{"formula": "NiTiCl₆", "sg": "R3", "case": "isolated sheet, N = 2 layers", "xc": "DFT (PBE)", "maximum local spin moment [μ_B]": 1.449}
{"formula": "InAlN₂", "sg": "P3m1", "case": "neutral Al vacancy (V(Al)), +1.6% biaxial strain in the (0001) plane of the ordered structure, 36-atom supercell", "xc": "DFT (PBEsol)", "remark": "doubtful", "maximum local spin moment [μ_B]": 0.441}
{"formula": "TiVO4", "sg": "Cmmm", "case": "(100) surface, 9.6 Å film", "xc": "DFT-LDA", "remark": "doubtful: differences from other cells or methods may come from unequal k-meshes, smearings or other settings", "maximum local spin moment [μ_B]": 0.688}
{"formula": "HfTi₃O₈", "sg": "P2/m", "case": "Ta replacing Ti (Ta(Ti)) (site 1 of 2), 1 out of 6", "xc": "DFT (r2SCAN)", "maximum local spin moment [μ_B]": 0.213}
{"formula": "GeCr₂SiTe₆", "sg": "R3", "case": "isolated sheet, 1L nanosheet", "xc": "rVV10", "maximum local spin moment [μ_B]": 2.990}
{"formula": "Y₂TaNbO₈", "sg": "P2", "case": "neutral Nb on the Y site (Nb(Y)) (site 2 of 2), periodic cell with 24 atoms", "xc": "DFT (PBE)", "remark": "doubtful", "maximum local spin moment [μ_B]": 1.122}
{"formula": "Bi2ScFeO6", "sg": "R3", "xc": "hybrid DFT (HSE06)", "maximum local spin moment [μ_B]": 4.195}
{"formula": "NiAg", "sg": "R3̄m", "case": "In replacing Ag (In(Ag)), 1 out of 16", "xc": "DFT (PBE)", "maximum local spin moment [μ_B]": 0.085}